| compound | space group | system | functional | r2SCAN-based G0W0 direct–fundamental gap difference [eV] |
|---|---|---|---|---|
| ZrPdSn | F-43m | start: r²SCAN | G0W0@r2SCAN | 0.78 |